DFT results

## Cu2HgSnTe2S2 (C2)
r²SCAN+rVV10 results
fraction of incident sunlight absorbed by an opaque specimen: 66 %
visible transmittance T<sub>vis</sub> at a film thickness of 10 nm: 48 %
spectral width of the indefinite-permittivity range: 0.00 eV
average interband dielectric loss factor ε″ over the 800–2500 nm band: 6.3